- 20-micron zincblende BP film with a doping level of 2 x 10^15 cm^-3: VASP (PBE) reverse bias at breakdown 480 V, maximum field strength at breakdown 0.608 MV/cm, field for an electron ionization rate of 10⁴ cm⁻¹ 0.759 MV/cm, electron v_d at breakdown 1.35 10⁷ cm/s
- 20 µm of 2H-GaN, doped to 4e15 cm⁻³: PBE bands corrected to HSE06 with PBE electron-phonon scattering, in energy-diffusion and device equations reverse bias at breakdown 2220 V, maximum field strength at breakdown 1.89 MV/cm
- 21-micron film of diamond-structure carbon containing 2 × 10¹⁵ dopants per cm³: Quantum ESPRESSO (PBE) reverse bias at breakdown 3710 V, maximum field strength at breakdown 2.42 MV/cm, hole-initiated impact ionisation threshold (E_th,h) 6.30 eV
- 0.6-micron-thick Al₃GaP₄ with 1E15/cm³ doping: VASP (PBE) reverse bias at breakdown 34.6 V, electron threshold energy for impact ionization 2.90 eV
- 10 µm of 2H-AlGaN2, doped to 2e16 cm⁻³: Quantum ESPRESSO (PBE) reverse bias at breakdown 1300 V, log10 tunnel current at BV -4.00 A/cm², electron v_d at breakdown 0.958 10⁷ cm/s
- 1.3 um InP (dopant conc. 1.5E+16 cm-3): VASP (mBJ) reverse bias at breakdown 60.0 V, log10 tunnel current at BV -15.6 A/cm², electron threshold energy for impact ionization 3.29 eV, electron v_d at breakdown 0.545 10⁷ cm/s, E-field for a hole avalanche coefficient β_p of 10⁴ cm⁻¹ 0.437 MV/cm
- 1.25-micron-thick AlGa₃As₃P with 1E15/cm³ doping: diode avalanche simulation with ionisation coefficients from HSE06-matched PBE bands and PBE phonons reverse bias at breakdown 50.7 V
- 1.8 um GaP (dopant conc. 1E+16 cm-3): VASP (PBE) reverse bias at breakdown 64.1 V, electron threshold energy for impact ionization 2.74 eV, electron v_d at breakdown 0.714 10⁷ cm/s
- 9 µm, 2×10¹⁵ cm⁻³ doped 2H-BN drift layer: Quantum ESPRESSO (PBE) reverse bias at breakdown 3920 V, maximum field strength at breakdown 4.60 MV/cm, field for an electron ionization rate of 10⁴ cm⁻¹ 8.73 MV/cm, electron v_d at breakdown 1.51 10⁷ cm/s
- 20 µm of 4H-Al3InN4, doped to 4e15 cm⁻³: Quantum ESPRESSO (PBE) reverse bias at breakdown 6700 V, log10 tunnel current at BV 7.74 A/cm², field for an electron ionization rate of 10⁴ cm⁻¹ 4.23 MV/cm, hole-initiated impact ionisation threshold (E_th,h) 2.22 eV
- 1-micron-thick AlInP₂ with 1E15/cm³ doping: VASP (PBE) reverse bias at breakdown 58.8 V, log10 tunnel current at BV -15.9 A/cm², E-field for a hole avalanche coefficient β_p of 10⁴ cm⁻¹ 0.617 MV/cm
- 1.1-micron-thick Ga₂AsP with 1E15/cm³ doping: VASP (mBJ) reverse bias at breakdown 51.1 V, electron v_d at breakdown 0.573 10⁷ cm/s, E-field for a hole avalanche coefficient β_p of 10⁴ cm⁻¹ 0.467 MV/cm
- 10 um, 1E16/cm3 doped 3C-GaN drift region: VASP (PBE) reverse bias at breakdown 567 V, log10 tunnel current at BV -4.02 A/cm², electron v_d at breakdown 1.18 10⁷ cm/s, hole-initiated impact ionisation threshold (E_th,h) 2.93 eV
- 8 µm of 2H-Al2GaInN4, doped to 1e16 cm⁻³: VASP (mBJ) reverse bias at breakdown 2250 V, maximum field strength at breakdown 3.57 MV/cm, log10 tunnel current at BV -2.78 A/cm², field for an electron ionization rate of 10⁴ cm⁻¹ 4.03 MV/cm
- 3.3-micrometre-thick layer of 4H AlN containing 7 × 10¹⁵ dopant atoms per cubic centimetre: Quantum ESPRESSO (PBE) reverse bias at breakdown 1430 V, log10 tunnel current at BV -6.85 A/cm², field for an electron ionization rate of 10⁴ cm⁻¹ 5.17 MV/cm, hole-initiated impact ionisation threshold (E_th,h) 4.66 eV
- 0.7-micron-thick Al₃InAs₄ with 1E15/cm³ doping: VASP (PBE) reverse bias at breakdown 30.7 V, log10 tunnel current at BV -10.6 A/cm², electron threshold energy for impact ionization 2.66 eV, electron v_d at breakdown 0.582 10⁷ cm/s, E-field for a hole avalanche coefficient β_p of 10⁴ cm⁻¹ 0.480 MV/cm
- 1.7-micron-thick Ga₄AsP₃ with 1E15/cm³ doping: VASP (mBJ) reverse bias at breakdown 82.4 V, electron threshold energy for impact ionization 3.42 eV, electron v_d at breakdown 0.627 10⁷ cm/s
- 25 µm, 2×10¹⁵ cm⁻³ doped 2H-AlGa₃N₄ drift layer: VASP (mBJ) reverse bias at breakdown 7420 V, maximum field strength at breakdown 3.47 MV/cm, log10 tunnel current at BV -12.2 A/cm², field for an electron ionization rate of 10⁴ cm⁻¹ 5.10 MV/cm
- 10-micron zincblende Al₃GaN₄ film with a doping level of 2 x 10^15 cm^-3: Quantum ESPRESSO (PBE) reverse bias at breakdown 2270 V, log10 tunnel current at BV -11.3 A/cm², electron v_d at breakdown 1.10 10⁷ cm/s, hole-initiated impact ionisation threshold (E_th,h) 3.97 eV